{"formula": "Fe2Pd5Pt", "sg": "I4/mmm, No. 139", "xc": "GGA-PBEsol", "E_mix (ref. FePd3 and FePt3, both Pm-3m) [meV atom⁻¹]": -7.498, "largest normal-mode wavenumber at the simulation cell's Brillouin-zone center [cm⁻¹]": 260.9}